Computed values

Mg3B7O13S (I-4c2); r2SCAN; bandgap pressure coefficient αP 0.1 meV/GPa; calculated slope of Eg versus the natural logarithm of volume -0.01 eV; calculated hydrostatic deformation potential of the lowest direct gap (dE/d ln V) -0.28 eV; bulk modulus (K) 154 GPa